DFT results

r2SCAN+rVV10 gives hexagonal PbTe in No. 194 a hole mass (in the ab plane) of 0.39 m_e and a hole mass (along c) of 0.14 m_e. In experiments on PbTe (Fm-3m), the hole mass is 0.2 m_e (overall value). In experiments on PbTe (halite, Fm-3m), the hole mass is 0.14 m_e (density-of-states).
r2SCAN gives rhombohedral Y4Zn2GaAl in No. 166 a reflectance (450 nm) of 54 %, a reflectance (550 nm) of 57 %, a reflectance (633 nm) of 55 % and a reflectance (650 nm) of 55 %.
r2SCAN+U+rVV10 predicts that rhombohedral Rb2KMn3Br9 in No. 166 has a mean Bader basin volume (Rb) of 29.8 Å³, a mean Bader basin volume (K) of 24.8 Å³, a mean Bader basin volume (Mn) of 11.7 Å³ and a mean Bader basin volume (Br) of 37.3 Å³.
r2SCAN+rVV10 gives cubic Pd3TiSe4 in No. 215 a wavelength (dip in reflectance) of 570 nm and a reflectance (dip in reflectance) of 14 %.
r2SCAN+rVV10 shifted to the HSE06 gap gives triclinic CaS2O3·6H2O in No. 2 a refractive index at long wavelengths of 1.63, an electronic permittivity of 2.64, a refractive index at 589 nm of 1.64, a birefringence at long wavelengths of 0.075, a birefringence at 589 nm of 0.083 and a Abbe number of 50. In experiments on it, the refractive index is 1.56 (triclinic, at 589 nm).
r2SCAN predicts that ScAu6In in C2/m has a resistivity times mean free path along worst axis of 21.1 ×10⁻¹⁶ Ω m².
r2SCAN+rVV10 gives BaCuSb2Te4 in Cmcm an electrons per atom (filled shells, Sb 5p) of 2.8, an electrons per atom (filled shells, Te 5s) of 1.8, a band centre from the Fermi level (filled shells, Te 5s) of -11.77 eV, an electrons per atom (filled shells, Te 5p) of 4.6 and a band centre from the Fermi level (filled shells, Te 5p) of -3.28 eV.
r2SCAN predicts that BaSm2Ti3O10 in Cmcm has a shear modulus of 70.3 GPa, a Young's modulus of 182 GPa, a Poisson ratio of 0.29, a density of 5.95 g/cm³, a hydrostatic bulk modulus of 142 GPa and a universal anisotropy index of 0.70.